Calculated properties

1. Ge3 La2 Ru4 Zn1 (P-4m2): HSE06 hybrid DFT DOS within ~0.2 eV of EF 0.309 states/eV per atom
2. Ba1 Cd2 (P6/mmm): HSE06 hybrid DFT (remark: doubtful: it relaxed to a cell whose proportions differ from the given one's by over 8%) DOS within ~0.2 eV of EF 0.776 states/eV per atom, average vF 5.165 10⁵ m/s, arithmetic mean of the Voigt and Reuss shear moduli 8.03 GPa, polycrystalline Young's modulus (Hill) 21.57 GPa, elastic stiffness c11 48.66 GPa, elastic stiffness c12 24.14 GPa
3. MoAl2 (P2/m): DFT (PBEsol) DOS within ~0.2 eV of EF 0.697 states/eV per atom, Drude ħω_p (rms average over x, y and z) 4.583 eV, direction-averaged resistivity scaling figure of merit (ρ0λ) 10.76 10⁻¹⁶ Ω m²
4. Cu2 Ga3 Ta1 (P4/mmm): r2SCAN meta-GGA DOS within ~0.2 eV of EF 0.389 states/eV per atom, Drude ħω_p (rms average over x, y and z) 5.538 eV, intraband plasma energy for polarisation parallel to the basal plane 5.552 eV, Drude ħω_p (c-axis component) 5.510 eV, direction-averaged resistivity scaling figure of merit (ρ0λ) 11.55 10⁻¹⁶ Ω m², in-plane ρ0 × λ (⊥ c) 11.71 10⁻¹⁶ Ω m²
5. Ba2 Ca1 Sr1 (Cmmm): HSE06 hybrid DFT DOS within ~0.2 eV of EF 1.080 states/eV per atom
6. SrPdCu4 (P-6m2): HSE06 hybrid DFT DOS within ~0.2 eV of EF 0.270 states/eV per atom
7. Ag1 Ni1 Pd1 Sn1 (I-4m2): HSE06 hybrid DFT DOS within ~0.2 eV of EF 0.339 states/eV per atom, average vF 10.52 10⁵ m/s
8. HfTiCu (I4mm): PBEsol+SOC DOS within ~0.2 eV of EF 0.606 states/eV per atom, average vF 3.200 10⁵ m/s
9. niobium ditelluride (R3m): HSE06+D3(BJ) DOS within ~0.2 eV of EF 0.664 states/eV per atom, average vF 3.548 10⁵ m/s
10. In1 Nb3 Zn2 (P4/mmm): DFT (PBEsol) DOS within ~0.2 eV of EF 0.494 states/eV per atom
11. Ag1 Au1 Sc1 (I4mm), uniaxial [110] strain of -1%: DFT-LDA DOS within ~0.2 eV of EF 0.358 states/eV per atom, average vF 5.507 10⁵ m/s, total energy per atom referenced to zero strain 1.215 meV/atom, axial stress under uniaxial loading (tensile positive) -2.157 GPa
12. Pb3 Si3 Sn2 (R3m): revTPSS DOS within ~0.2 eV of EF 0.430 states/eV per atom
13. HfMoP (P-62m): WC DOS within ~0.2 eV of EF 0.391 states/eV per atom
14. Li3AgTe (P63/m): revTPSS DOS within ~0.2 eV of EF 0.294 states/eV per atom
15. CoCu4Sn (F-43m): HSEsol (remark: not the ground state) DOS within ~0.2 eV of EF 0.358 states/eV per atom, spin polarisation in the vicinity of the Fermi level -11.12 %, arithmetic mean of the Voigt and Reuss shear moduli 44.60 GPa, polycrystalline Young's modulus (Hill) 119.5 GPa, elastic stiffness c11 178.0 GPa, elastic stiffness c12 97.19 GPa
16. Ga1 La1 N1 Si1 (P4/nmm): DFT (PBEsol) DOS within ~0.2 eV of EF 0.428 states/eV per atom
17. heazlewoodite-type trinickel diselenide: HSE06 hybrid DFT DOS within ~0.2 eV of EF 0.329 states/eV per atom
18. Cd1 I4 Nb1 (C2/m): HSE06+D3(BJ) DOS within ~0.2 eV of EF 0.511 states/eV per atom
19. Ba1 Mg2 Sr1 (P4/mmm): LDA+SOC DOS within ~0.2 eV of EF 0.868 states/eV per atom, average vF 3.896 10⁵ m/s
20. Ba1 Ge2 Ni1 Ru1 (I-4m2): revTPSS DOS within ~0.2 eV of EF 0.333 states/eV per atom
21. In3 Mg1 O1 (Pm-3m), fixed MgY3O cell: LDA+U+SOC DOS within ~0.2 eV of EF 0.435 states/eV per atom
22. CuAl2-type Ta2Ni (I4/mcm): rMS-RPBEl DOS within ~0.2 eV of EF 0.953 states/eV per atom
23. Al4 As3 Ga1 N2 (R3m): PBEsol+D3(BJ) DOS within ~0.2 eV of EF 0.095 states/eV per atom
24. Al1 Mo1 (P4/nmm): BLYP DOS within ~0.2 eV of EF 0.526 states/eV per atom, average vF 4.384 10⁵ m/s